Computed values

## amorphous SiO2 with 4.1 OH per nm², reaction [C2H3O2]* + AlMe2(OiPr) → Me* + [C2H3O2]AlMe(OiPr) (AlMe2(OiPr) = isopropoxodimethylaluminium) at a full inhibitor layer of acetic acid (bound by AcOH + OH* → C2H3O2* + H2O; 3.4 per nm²), less one molecule per cell,, 1.45 nm² cell
optB88-vdW//r2SCAN+rVV10 results
remark: not checked against measurements; a higher saddle may lie on the way; an unconfirmed saddle; one patch of a glass that a learned potential made; the slab has a lower form
E_TS − E(separated reactants): 0.04 eV
E_TS − E_IS, with the adsorbed state as initial state (IS): 1.51 eV

## amorphous Al2O3 with 7.2 OH per nm², reaction O-H* + AlMe2(OiPr) → O-AlMe2* + iPrOH (AlMe2(OiPr) = isopropoxodimethylaluminium) at a full inhibitor layer of acetic acid (bound by AcOH + OH* → C2H3O2* + H2O; 5.4 per nm²), 1.11 nm² cell
rev-vdW-DF2//r2SCAN+rVV10 results
remark: not checked against measurements; one patch of a glass that a learned potential made; the reference layer relaxed to a lower form; the slab has a lower form
E_TS − E(separated reactants): 1.36 eV
E_TS − E_IS, with the adsorbed state as initial state (IS): 2.64 eV
change in transition-state energy due to the inhibitor (inhibited − uninhibited, most favorable site on each): 3.51 eV
final-state energy with products adsorbed, relative to reactants at infinite separation: 0.94 eV
overall reaction energy, separated reactants to separated products: 0.71 eV

## bare Ru(0001) slab, reaction HfCp(NMe2)3 → C11H22HfN3* + H* (by C-H scission; HfCp(NMe2)3 = (cyclopentadienyl)tris(dimethylamido)hafnium) at a full inhibitor layer of 1-hexyne (bound by BuCCH → C6H9* + ½ H2; 6.3 per nm²), less one molecule per cell,, 1.57 nm² supercell
rev-vdW-DF2//r2SCAN+rVV10 results
remark: not checked against measurements; from a constrained structure, not a true saddle
E_TS − E(separated reactants): 4.97 eV
E_TS − E_IS, with the adsorbed state as initial state (IS): 5.49 eV
change in transition-state energy due to the inhibitor (inhibited − uninhibited, most favorable site on each): 7.31 eV

## NH₂/NH-terminated amorphous Si₃N₄ (4.3 NH₂/nm², 4.3 NH/nm²), reaction [C5H7O2]* + Hf(MeCp)2Me(OMe) → Me* + [C5H7O2]Hf(MeCp)2(OMe) (Hf(MeCp)2Me(OMe) = methoxo(methyl)bis(methylcyclopentadienyl)hafnium) at a full inhibitor layer of acetylacetone (enol) (bound by Hacac + NH2* → C5H7O2* + NH3; 3.4 per nm²), 1.16 nm² supercell
HSE06-D3(BJ)//r2SCAN+rVV10 results
remark: not checked against measurements; from a constrained structure, not a true saddle; its edge-sharing tetrahedra may be unusually reactive; one patch of a glass that a learned potential made; the slab has a lower form
E_TS − E(separated reactants): 5.29 eV
E_TS − E_IS, with the adsorbed state as initial state (IS): 6.12 eV

## bare W(110) slab, reaction [C5H4N]* + Ru(tmm)(CO)3 → [C5H4N]Ru(tmm)(CO)2* + CO (Ru(tmm)(CO)3 = tricarbonyl(trimethylenemethane)ruthenium) at a full inhibitor layer of pyridine (bound by pyridine → C5H4N* + ½ H2; 4.7 per nm²), 1.48 nm² supercell
rev-vdW-DF2//r2SCAN+rVV10 results
remark: not checked against measurements; from a constrained structure, not a true saddle; other bonds change too
E_TS − E(separated reactants): 2.70 eV
E_TS − E_IS, with the adsorbed state as initial state (IS): 3.10 eV

## non-crystalline HfO₂ with 6.7 surface OH groups per square nanometer, reaction HfCl4 → HfCl3* + Cl* at a full inhibitor layer of trimethoxy(propyl)silane (bound by Si(nPr)(OMe)3 + H* → SiC5H13O2* + CH4O; 2.5 per nm²), 1.19 nm² supercell
r2SCAN+rVV10 results
remark: not checked against measurements; from a constrained structure, not a true saddle; one patch of a glass that a learned potential made; the top may be a constrained point on the way into the layer
E_TS − E(separated reactants): -0.45 eV
change in transition-state energy due to the inhibitor (inhibited − uninhibited, most favorable site on each): 1.83 eV